We ran HSE06 on YScAg4 in C2/m (+0.5% biaxial strain in the (010) plane) and found that its volume per atom is 20 Å³/atom.
When PtNi3Ge2 in P4mm is calculated with HSE06, the calculated E$_{g}$ is 0.0 eV.
When AgAlSeS in #9 is calculated with MACE-MPA-0 (machine-learned potential), the volume per atom is 24 Å³/atom.
When InAl$_{3}$P$_{2}$SbAs in #38 (P = 4.5 GPa) is calculated with r2SCAN (remark: doubtful: the gap is so narrow that the bands may be crossed or inverted), the calculated minimum direct band gap is 0.435 eV.
We ran vdW-DF-C09 on CsBiS2 in R-3m and found that its volume per atom is 30 Å³/atom.
We ran PBEsol on TiRhGe (titanium rhodium germanide) in #194 and found that its ρ$_{0λ}$ within the basal plane is 16.24 10⁻¹⁶ Ω m², its c-axis resistivity–mean free path product is 4.277 10⁻¹⁶ Ω m², its Poisson's ratio (Hill) is 0.353, its longitudinal acoustic velocity (polycrystalline average) is 5.649 km s⁻¹, its speed of sound (shear waves, polycrystal) is 2.694 km s⁻¹ and its elastic-constant Debye temperature T$_{D}$ is 371.2 K.
We ran r2SCAN+rVV10 on MgTl$_{2}$SnS$_{4}$ (magnesium thallium tin sulfide) in #121 and found that its formation energy is -0.8 eV atom⁻¹.
When K$_{3}$Br$_{2}$ClF$_{6}$ in #12 is calculated with LDA, the volume per atom is 22 Å³/atom.
We ran r2SCAN+D3(BJ)-ATM on NaRhS2 in P-3m1 (+2% uniaxial strain along [11-20], other dimensions held) (remark: without LO-TO splitting) and found that its top zone-centre optical mode is 324 cm-1.
When BeAl$_{2}$Te$_{2}$Se$_{2}$ in #1 is calculated with r2SCAN+rVV10, the reciprocal of the direction-averaged inverse hole effective mass is 0.416 m_e and the E$_{mix}$ (ref. BeAl$_{2}$Te$_{4}$ and BeAl$_{2}$Se$_{4}$, both I$\bar{4}$) is 18.89 meV per atom.
When NiCuIn$_{4}$ intermetallic in #123 (in the unit cell of NiAgIn$_{4}$) is calculated with PBEsol, the mean density of states in a window of roughly ±0.2 eV centred on E$_{F}$ is 0.404 states/eV per atom.
We ran HSE06+D3(BJ) on Nb$_{3}$SeTe$_{8}$ in #12 (+2.25% shear, axes [100] and [010]) and found that its mean density of states in a window of roughly ±0.4 eV centred on E$_{F}$ is 0.442 states/eV per atom, its strain-induced change in total energy is 0.970 meV per atom and its shear stress is 0.537 GPa.
When MgGaAl intermetallic in #107 is calculated with PET-MAD-S 1.6 (machine-learned potential), the bulk modulus K is 55 GPa.
We ran LDA on InGaSe$_{2}$I$_{2}$ in #1 (remark: doubtful: it includes the strain energy of another functional's geometry) and found that its E$_{mix}$ (ref. GaSeI and InSeI, both C2/m) is 10.36 meV per atom.
We ran HSE06 on Al$_{2}$B$_{3}$N$_{5}$ in #119 (+2% (100) biaxial strain) and found that its calculated minimum direct band gap is 4.511 eV, its strain-induced change in total energy is 13.88 meV per atom and its mean in-plane stress σ$_{∥}$ (positive = tensile) is 14.66 GPa.
When K$_{6}$O$_{2}$Te in #162 is calculated with PBEsol, the electron band mass is 0.35 m_e.
We ran TASK on Ga$_{2}$NP in #160 (+2% strain applied along the [1$\bar{1}$00] axis) and found that its mean density of states in a window of roughly ±0.2 eV centred on E$_{F}$ is 0.037 states/eV per atom.
When RbScSe$_{2}$ (rubidium scandium selenide) in #166 is calculated with PBEsol, the static k value is 15.
When W$_{2}$Se$_{3}$Te in #156 (+3% (0001) biaxial strain) is calculated with HSE06, the calculated E$_{g}$ is 0.7 eV.
When HfCu$_{3}$S$_{4}$ (hafnium copper sulfide) in #215 is calculated with HSE06, the calculated E$_{g}$ is 0.0 eV.
When RaAlInTe$_{4}$ (radium aluminum indium telluride) in #23 (+1.2% strain applied along the [100] axis) is calculated with PET-MAD-S 1.6 (machine-learned potential), the lowest zone-center optical phonon frequency (negative if imaginary) is 20.71 cm-1.
We ran TM on CoMn$_{7}$ intermetallic in #225 (in the unit cell of CoNi$_{7}$) and found that its net spin moment is 0.4 Bohr magnetons per atom.
We ran MACE-MPA-0 (machine-learned potential) on Cd3ZnSe3Te in Cm (+1.5% uniaxial strain along [100]) and found that its volume per atom is 30 Å³/atom.
When Ca3GeO in Imma (+0.75% biaxial strain in the (001) plane) is calculated with PBEsol (remark: without LO-TO splitting), the top zone-centre optical mode is 377 cm-1.
We ran HSE06 on Tl2MnSnSe4 in I-42m and found that its highest spin magnetic moment among all atomic sites is 4.483 μB.
We ran vdW-DF2 on CoNi$_{5}$ intermetallic in #65 and found that its net spin moment is 0.8 Bohr magnetons per atom.
We ran PET-MAD-S 1.6 (machine-learned potential) on Pb$_{5}$SnS$_{5}$Se in #156 and found that its lowest zone-center optical phonon frequency (negative if imaginary) is 24.94 cm-1.
When La2STeH2 in P-3m1 is calculated with r2SCAN, the average ε$_{∞}$ is 7.695, the orientationally averaged refractive index in the long-wavelength limit is 2.774 and the birefringence n$_{∥}$ − n$_{⊥}$ relative to the optic axis is -0.023.
We ran HSE06 on AgAlS$_{2}$ (silver aluminum sulfide) in #115 and found that its formation energy is -0.9 eV atom⁻¹.
We ran PBEsol on Sn$_{2}$Si$_{3}$C$_{4}$Ge in #160 (P = 4.5 GPa) and found that its lowest zone-center optical phonon frequency (negative if imaginary) is 62.41 cm-1.
When SnGe$_{9}$ (tin germanide) in #44 is calculated with SCAN, the mean density of states in a window of roughly ±0.4 eV centred on E$_{F}$ is 0.038 states/eV per atom.
When rhombohedral NaRuF₆ in #148 is calculated with LDA (remark: doubtful: it includes the strain energy of another functional's geometry), the formation energy is -2.2 eV atom⁻¹.